Calculations on a neutral Se atom on As's site in (111)B-oriented GaAs with a clean 2×2 surface (lateral cell area of 1.66 nm²) with rev-vdW-DF2//r²SCAN+rVV10 (remark: r2SCAN+rVV10 missed its lab check; includes a rearrangement of the surface) yield a segregation energy from the fifth atomic layer to an adatom-bearing site in the top atomic layer (negative if favorable) of -0.28 eV.